Calculated properties

Neutral Ag on the Pd site (6-fold site) in AgPd2AuO4 [P2/m, #10] (24-site supercell, all Δμ = 0 relative to the elemental phases) was studied in MACE-MPA-0 (machine-learned potential), where its formation energy equals 1.24 eV.

Within r2SCAN+rVV10, a neutral Cl vacancy in Li3ClI2 [Imm2] (30-atom cell, from the pure elements) (remark: doubtful: it includes the strain energy of another functional's geometry) is found to have a formation energy of 5.07 eV.

A neutral vacancy on the In sublattice (site 1 of 4) in In4TeS3 [Pm, #6] (32-site supercell, all Δμ = 0 relative to the elemental phases) was studied in TM (remark: doubtful: it includes the strain energy of another functional's geometry), where its formation energy equals 3.08 eV.

Within rev-vdW-DF2, a neutral vacancy on the Se sublattice (next to 2 Te) in BaTeSe [Imm2, #44] (36-site supercell, all Δμ = 0 relative to the elemental phases) (remark: doubtful: it includes the strain energy of another functional's geometry) is found to have a formation energy of 1.11 eV.

A neutral Ni vacancy in V7Ni [Im-3m] (32-atom cell, Ni-rich) was studied in MACE-MPA-0 (machine-learned potential), where its formation energy equals 2.93 eV.

Neutral Rh on the Ti site in Ti6Rh7Al16 [Fm-3m, #225] (29-site supercell, all Δμ = 0 relative to the elemental phases) was studied in PBEsol, where its formation energy equals -0.13 eV.

A neutral vacancy on the Ni sublattice (site 1 of 2) in MnNi6Zn [P-6m2, #187] (24-site supercell, all Δμ = 0 relative to the elemental phases) was studied in r2SCAN, where its formation energy equals 1.58 eV.

Within HSE06, a neutral vacancy on the Y sublattice (next to 2 Al and 4 S) in Y4AlS3 [Cmmm, #65] (32-site supercell, all Δμ = 0 relative to the elemental phases) (remark: doubtful: it includes the strain energy of another functional's geometry) is found to have a formation energy of 2.36 eV.

Within PBEsol, a neutral vacancy on the Rb sublattice in Rb2UO4 [I4/mmm, #139] (35-site supercell, all Δμ = 0 relative to the elemental phases) is found to have a formation energy of 3.77 eV.

Within LDA, a neutral vacancy on the N sublattice in GaAlNSb [Cc, #9] (40-site supercell, all Δμ = 0 relative to the elemental phases) (remark: doubtful: it includes the strain energy of another functional's geometry) is found to have a formation energy of 2.31 eV.

A neutral Mg-on-Pd antisite (site 1 of 3) in Mg2Pd3Sn2 [R3m] (28-atom cell, from the pure elements) was studied in r2SCAN (remark: doubtful), where its formation energy equals 1.98 eV.

A neutral vacancy on the Pd sublattice (4-fold site) in Ba2Pd3AgSb4 [P-4m2, #115] (30-site supercell, all Δμ = 0 relative to the elemental phases) was studied in SevenNet-0 (machine-learned potential), where its formation energy equals 0.85 eV.

Neutral Pd on the Sb site in PdPtSb2 [P-3m1, #164] (36-site supercell, all Δμ = 0 relative to the elemental phases) was studied in rMS-RPBEl (remark: doubtful: it includes the strain energy of another functional's geometry), where its formation energy equals 1.11 eV.

A neutral vacancy on the Sn sublattice (site 2 of 2) in TaSn3S8 [P-3m1, #164] (36-site supercell, all Δμ = 0 relative to the elemental phases) was studied in SG4 (remark: doubtful: it includes the strain energy of another functional's geometry), where its formation energy equals 6.43 eV.

A neutral native Ge interstitial in Sn4Ge3Si9 [Pm, #6] (32-site supercell, all Δμ = 0 relative to the elemental phases) was studied in PBEsol (remark: doubtful), where its formation energy equals 2.47 eV.

A neutral Th vacancy in ThSi2 [P6/mmm] (24-atom cell, Si-rich) was studied in PET-MAD-S 1.6 (machine-learned potential), where its formation energy equals 1.96 eV.